## Pd4Ag3 (R-3m), (0001) surface
r2SCAN meta-GGA results
γ_surf: 1.2 J m-2

## Zr2RhCu (P21/m)
r2SCAN+rVV10 results
ρ: 8.17 g/cm^3
decomposition energy (negative if stable): -10 meV/atom
atomisation energy per atom: 5.98 eV atom⁻¹
DOS(E_F): 0.54 per eV per atom

## Nd2Zr2O7 (Fd-3m)
r2SCAN meta-GGA results
max. principal κ_L (300 K, BTE, r2SCAN): 1.61 W/(m K)

## SrCaAg (P21/c)
r2SCAN meta-GGA results
spectral width of the transparent region above the lowest plasmon frequency: 0.00 eV
hyperbolic bandwidth: 0.00 eV
CIELAB chroma: 7
lightness in CIE L*a*b* colour space: 88
redness (a*): -1
CIELAB b*: 7

## TcSi (P213), (211) surface
r2SCAN meta-GGA results
γ_surf: 2.6 J m-2

## CdErCsTe3 (Cmcm)
r2SCAN+rVV10 results
lattice thermal conductivity along the a axis at 300 K from the Boltzmann transport equation with r2SCAN: 1.63 W/(m K)
b-axis κ_l at T = 300 K obtained by solving the BTE with the r²SCAN functional: 0.47 W/(m K)
lattice thermal conductivity κ_L in the c direction at 300 K from the phonon BTE with the r2SCAN functional: 1.18 W/(m K)
κ-weighted median phonon MFP (r2SCAN, BTE, 300 K): 15.9 nm
r2SCAN-BTE orientationally averaged lattice thermal conductivity at 300 K in the isotopically pure limit: 1.10 W/(m K)
τ_4ph⁻¹/τ_tot⁻¹ for heat-carrying modes (r2SCAN-BTE, T = 300 K): 12.8 %

## LiTaSe3 (C2)
r2SCAN+rVV10 results
ρ: 6.23 g/cm^3
decomposition energy (negative if stable): 18 meV/atom
atomisation energy per atom: 4.62 eV atom⁻¹

## SnO2 (P-3m1)
r2SCAN+rVV10 results
ΔH_f: -1.7 eV atom⁻¹
expt.: SnO2 (tetragonal, P42/mnm): formation enthalpy = -577.6 kJ/mol (298.15 K)

## HfZrTi2P2 (I4mm)
r2SCAN meta-GGA results
second-highest principal plasma energy divided by the highest: 1
solar absorptance α_s (flat surface): 43 %
visible light transmission (VLT) at 200 nm film thickness: 0.00 %
localized surface plasmon resonance quality factor −ε_1/ε_2 at 555 nm: 0.00
reflectance at 555 nm: 51 %
polarization-dependent reflectance difference (555 nm): 4 points

## MgTi2N3 (Immm)
r2SCAN, for the best-conducting or the mean polarisation results
remark: above a zero of ε1 at 1.79 eV that is too damped to count
lowest plasmon energy ħω_p (highest-conductivity or averaged polarization): 10.88 eV

## Y2Ir3Al (R-3m)
r2SCAN meta-GGA results
cell volume per atom: 18 Å³/atom

## Tm2Al3 (Fdd2)
r2SCAN meta-GGA results
bulk modulus: 79 GPa

## (0001) Bi2Hg surface (P-3m1)
r2SCAN+rVV10 results
γ_surf: 0.4 J m-2

## Sr2Ir2Zn (Immm)
r2SCAN meta-GGA results
ρ: 9.12 g/cm^3
decomposition energy (negative if stable): 14 meV/atom
atomisation energy per atom: 4.22 eV atom⁻¹
DOS(E_F): 0.45 per eV per atom

## ZrNb2O7 (Pa-3)
HSE06 hybrid DFT results
highest Γ-point phonon frequency without LO–TO splitting (HSE06): 1010 cm-1
band strength A of the most intense infrared absorption with the HSE06 hybrid functional: 9099 km/mol per formula unit
volume-normalised total infrared band strength at the HSE06 level: 85.68 km/mol per Å³
HSE06 intensity of the strongest IR band as a share of the total IR intensity: 54 %
HSE06 frequency of the most intense IR mode: 722 cm-1

## AlInCu2Te4 (I-42m)
r2SCAN meta-GGA results
electronic part of the relative permittivity at the r²SCAN level: 9.96

## Sn2CuSb3 (P3m1)
r2SCAN+rVV10 results
cell volume per atom: 28 Å³/atom

## TiO2-II (Pbcn), gap: HSE06, wavelength: 589, thickness: 500
r2SCAN with independent particles and HSE06's gap, where absorption reaches 1 per μm results
remark: by direct transitions alone, 0.07 eV above the indirect gap
absorption onset (α = 1 μm⁻¹): 4.30 eV

## Al2Mg2S5 (P-3m1)
HSE06 hybrid DFT results
ΔH_f: -1.4 eV atom⁻¹

## Hg4ZnSe5 (R3m)
HSE06+D3 results
theoretical minimum vertical gap between the valence and conduction bands: 0.16 eV
theoretical band gap with SOC: 0.00 eV
ρ: 7.79 g/cm^3
decomposition energy (negative if stable): 20 meV/atom

## AlMn3V2 (Cmmm)
r2SCAN+DMFT at 600 K with a fixed double counting results
remark: with mostly assumed scattering
κ_el (DMFT, PM phase, T = 600 K): 10.4 W/(m K)

## CuAl3Sb2Te2 (P-4m2)
a model fitted to full electron-phonon transport (PBEsol, on bands fitted to HSE06's, with spin-orbit coupling) results
maximum p-type power factor (direction-averaged, from a model fitted to full matrix elements): 23 μW/(cm K²)

## ordered W0.5Mo0.5Si2 (P4/mmm)
the Boltzmann equation for a metal (r2SCAN, scaled by Ziman's formula, with PBEsol's spin-orbit correction) results
ρ_ph(77 K) from Ziman's formula (r2SCAN, with any SOC correction): 1.21 μΩ cm

## Sc4CP2 (R-3m)
r2SCAN meta-GGA results
average 400–700 nm optical absorption per particle volume for a small spherical nanoparticle in water: 15.3 μm² per μm³

## Pt2Y6C (C2/m)
HSE06 hybrid DFT results
remark: the magnetic order is undecided
maximum local magnetic moment: 0.07 μ_B
μ_0M: 0.06 T

## Tl2WO4 (C2)
a fit to the RPA's screening (on r2SCAN's bands) results
inverse screening length: 1.26 Å⁻¹

## BaAlBO3F2 (P-62c), temperature: 300
HSE06 hybrid DFT results
κ_ph at 300 K along the most thermally conductive direction, from the BTE at the HSE06 level: 2.44 W/(m K)
average lattice thermal conductivity without isotope scattering at 300 K from the Boltzmann transport equation using HSE06: 2.24 W/(m K)
4ph share of the total scattering rate of heat-carrying phonons at 300 K (HSE06 phonon BTE): 19.4 %
phonon mean free path at 50% cumulative lattice thermal conductivity at 300 K (BTE, HSE06): 7.5 nm
phonon thermal conductivity along a at 300 K from the BTE with HSE06 force constants: 2.44 W/(m K)
lattice thermal conductivity along the b axis at 300 K from the Boltzmann transport equation with HSE06: 2.44 W/(m K)

## Bi3In2Ba2 (Cmcm)
r2SCAN meta-GGA results
cell volume per atom: 37 Å³/atom

## Au4Si (I-42m)
r2SCAN meta-GGA results
ΔH_f: 0.0 eV atom⁻¹

## Al3PdNb2 (P6_3/mmc)
r2SCAN meta-GGA results
ΔH_f: -0.6 eV atom⁻¹

## rocksalt HfB
r2SCAN meta-GGA results
cell volume per atom: 14 Å³/atom

## LaSbO4 (P2_1/c)
r2SCAN meta-GGA results
ρ: 6.52 g/cm^3
decomposition energy (negative if stable): -43 meV/atom
atomisation energy per atom: 5.53 eV atom⁻¹